| compound | case | method | remark | average Z*_Born(Nb) [e] | average Z*_Born(Hf) [e] | average Z*_Born(Ca) [e] | average Z*_Born(O) [e] |
|---|---|---|---|---|---|---|---|
| Ca/Nb co-doped tetragonal HfO2 (P42/nmc) with 6.25% Ca and 12.5% Nb on the cation sites | fully relaxed, single Hf26Nb4Ca2O64 SQS | r²SCAN+rVV10 | the tetragonal cell is distorted, and is tetragonal only on average; the cell is held, and may deform if free | 6.19 | 5.29 | 2.54 | -2.61 |